Calculated properties

r²SCAN+rVV10 in VASP run on C2H4 + bare siloxane-terminated α-quartz SiO2(0001) system, molecular adsorption, coverage 0.70 nm⁻² (remark: not checked against measurements) finished: adsorption energy, defined as E(adsorbate/surface) − E(surface) − E(free adsorbate) = -0.18 eV